With HSE, we obtain for a substitutional Ga impurity at the Al site (6-fold site) in Ti-Al compound Ti6Al7 (R-3m, #166) (1 in 28) a density of states within about 0.4 eV of the Fermi level of 0.377 states/eV per atom.